Calculations on the gas-phase conversion of Zn(CH₃)₂ to Zn(HCOO)(CH₃) via protonolysis by HCOOH with release of CH₄ with ωB97X-D3(BJ) yield an entropy of reaction at 298 K and 1 bar of -21.8 J/(mol K) and a ΔZPE_rxn of -1.4 kJ/mol.

With ωB97X-D3(BJ), we obtain for the homogeneous gas-phase silylation step HfI₄ + Si₂H₆ → Hf(SiH₃)I₃ + SiH₃I an entropy of reaction at 298 K and 1 bar of 25.6 J/(mol K) and a ΔZPE_rxn of -0.5 kJ/mol.

With ωB97X-D3(BJ), we obtain for the gas-phase reaction Al(CH3CH(CH3)O)(CH3)2 + SiF(OSiH3)3 → Al(CH3)2F + Si(OSiH3)3(OCH(CH3)2) (second reactant: a molecular model of a fluoride; surface modeled: silica) (remark: the pair has a much lower bound form, so the molecule may stay on the site instead) an entropy of reaction at 298 K and 1 bar of -9.0 J/(mol K) and a ΔZPE_rxn of 0.0 kJ/mol.

With ωB97X-D3(BJ), we obtain for the gas-phase ligand exchange Rh(hfac)(CO)2 + Al(CH3)3 → Rh(CH3)(CO)2 + Al(hfac)(CH3)2 (hfac: hexafluoroacetylacetonate) an entropy of reaction at 298 K and 1 bar of 14.5 J/(mol K) and a ΔZPE_rxn of 0.7 kJ/mol.

With ωB97X-D3(BJ), we obtain for the gas-phase protolysis Ru(C2H5)Cp(CO)2 + N2H4 → Ru(NH2NH)(C2H5)(CO)2 + CpH an entropy of reaction at 298 K and 1 bar of 14.4 J/(mol K) and a ΔZPE_rxn of -4.2 kJ/mol.

Calculations on the gas-phase oxidative addition CoCp(CO) + Si2H6 → Co(SiH3)2Cp(CO) with ωB97X-D3(BJ) yield an entropy of reaction at 298 K and 1 bar of -191.6 J/(mol K) and a ΔZPE_rxn of 15.3 kJ/mol.

Calculations on the gas-phase reaction Hf(CH3O)(MeCp)2(CH3) + HOSiH2OSiH2OH → Hf(OSiH2OSiH2OH)(MeCp)2(CH3) + CH3OH (second reactant: a molecular model of a pair of neighbouring silanols; surface modeled: silica) with ωB97X-D3(BJ) yield an entropy of reaction at 298 K and 1 bar of -39.9 J/(mol K) and a ΔZPE_rxn of 2.9 kJ/mol.

Calculations on the gas-phase abstraction pathway from WF₆ + H to WF₅ + HF with ωB97X-D3(BJ) yield an entropy of reaction at 298 K and 1 bar of 81.3 J/(mol K) and a ΔZPE_rxn of 14.0 kJ/mol.

With ωB97X-D3(BJ), we obtain for RhCl(CO)₂ + SiH₂ → Rh(SiH₂Cl)(CO)₂ (insertion, gas phase) (remark: the bond is only partly broken in the product) an entropy of reaction at 298 K and 1 bar of -164.2 J/(mol K) and a ΔZPE_rxn of 15.4 kJ/mol.

With ωB97X-D3(BJ), we obtain for the protonolysis reaction TiCl₄ + (CH₃)₃CNH₂ → Ti((CH₃)₃CNH)Cl₃ + HCl in the gas phase an entropy of reaction at 298 K and 1 bar of -8.1 J/(mol K) and a ΔZPE_rxn of -13.6 kJ/mol.

With ωB97X-D3(BJ), we obtain for the gas-phase reaction MoH2Cp2 + HOSiH2OSiH2OH → MoH(OSiH2OSiH2OH)Cp2 + H2 (second reactant: a molecular model of a pair of neighbouring silanols; surface modeled: silica) an entropy of reaction at 298 K and 1 bar of -77.5 J/(mol K) and a ΔZPE_rxn of -13.8 kJ/mol.

Calculations on gas-phase ligand exchange between MoO₂Br₂ and AlI₃ to form MoO₂BrI and AlBrI₂ with ωB97X-D3(BJ) yield an entropy of reaction at 298 K and 1 bar of 15.5 J/(mol K) and a ΔZPE_rxn of 0.0 kJ/mol.

With ωB97X-D3(BJ), we obtain for the gas-phase ligand exchange Ru(EtCp)(dmpd) + Al(CH3)3 → Ru(EtCp)(CH3) + Al(dmpd)(CH3)2 (dmpd: 2,4-dimethylpentadienyl) an entropy of reaction at 298 K and 1 bar of 41.9 J/(mol K) and a ΔZPE_rxn of -8.1 kJ/mol.

Calculations on the gas-phase oxidative addition Cu(hfac) + H2 → CuH2(hfac) (hfac: hexafluoroacetylacetonate) with ωB97X-D3(BJ) (remark: a species has a lower, rearranged form; a species is a high-lying triplet, not what would really form) yield an entropy of reaction at 298 K and 1 bar of -86.7 J/(mol K) and a ΔZPE_rxn of -2.7 kJ/mol.

Calculations on the abstraction reaction TaF₅ + SiCl₃ → TaF₄ + SiCl₃F in the gas phase with ωB97X-D3(BJ) yield an entropy of reaction at 298 K and 1 bar of 2.3 J/(mol K) and a ΔZPE_rxn of 1.6 kJ/mol.

Calculations on the gas-phase abstraction TiCpCl3 + H → TiCpCl2 + HCl with ωB97X-D3(BJ) yield an entropy of reaction at 298 K and 1 bar of 42.9 J/(mol K) and a ΔZPE_rxn of 11.5 kJ/mol.